Computed values

gaseous CoCp(CO)(SMe2)⁻ (doublet, in loosely held pieces, anion of: carbonyl(cyclopentadienyl)(dimethyl sulfide)cobalt) was studied in ωB97X-D3(BJ), where its shortest Co–C interatomic distance equals 1.689 Å and its Co-S internuclear distance equals 4.656 Å.